DFT-r2SCAN predicts that MgPd6Al8 in R-3, no. 148 has a number of 4d electrons per palladium atom in filled states of 9.4, a band center ε_4d − EF of occupied Pd states of -4.10 eV, a number of 3p electrons per aluminum atom in filled states of 2.2 and a band center ε_3p − EF of occupied Al states of -3.50 eV.